Simulation summary

[DFT (PBEsol)] trigonal Co2IrLu3 (P-3m1, No. 164): mass density = 13.47 g cm⁻³, average distance from each atom to its closest neighbor = 2.784 Å, unit-cell edge length a = 4.596 Å, cell length c = 11.26 Å, Lu-site bond distance averaged over the first neighbor shell = 2.957 Å
[DD-RSH-CAM] CsK2InBr4 (I4/mmm): calculated VBM–CBM gap = 4.56 eV
[PBEsol+SOC] VFePdNi (P2/m): net magnetization = 0.62 μB/atom
[hybrid DFT (HSE06)] monoclinic Ti2HfSe6 (C2/m, No. 12), -2.4% equibiaxial strain in (001) (remark: doubtful): calculated Eg^dir = 0.642 eV
[DFT (PBEsol)] La2MoO6 (I-42m), at 3 GPa (remark: doubtful): electron effective mass = 1.97 m_e
[DFT (LDA)] MnAu9Cu2 (P4/mmm): D(E) averaged from about 0.4 eV below to about 0.4 eV above EF = 0.388 states/eV per atom, spin polarization around the Fermi energy = -31.47 %, largest local magnetic moment (spin contribution) = 3.845 μ_B
[r2SCAN+rVV10] triclinic Pt2S2SeTe (P1, No. 1), Cm site ordering, fraction of unlike pairs = 46%: calculated VBM–CBM gap = 0.00 eV
[rev-vdW-DF2] monoclinic Tl2Te5 (C2/c, No. 15) (remark: doubtful: it includes the strain energy of another functional's geometry): ΔEf = -0.02 eV per atom
[MACE-MPA-0 (machine-learned potential)] orthorhombic B4BiAsSb2 (Amm2, No. 38): ΔEf = 0.43 eV per atom
[vdW-DF] rhombohedral Ge6Si3C (R3m, No. 160), +2.4% equibiaxial strain in (0001): D(E) averaged from about 0.2 eV below to about 0.2 eV above EF = 0.064 states/eV per atom
[DFT (PBEsol)] Ni4In (Imma): D(E) averaged from about 0.2 eV below to about 0.2 eV above EF = 1.097 states/eV per atom, spin polarization around the Fermi energy = -33.10 %, Hill shear modulus = 59.67 GPa, VRH-averaged elastic modulus E = 161.3 GPa, largest local magnetic moment (spin contribution) = 0.293 μ_B, ν_VRH = 0.352
[rVV10] triclinic C6H6N4O2 (P-1, No. 2) (remark: doubtful): reciprocal of the direction-averaged inverse hole effective mass = 4.419 m_e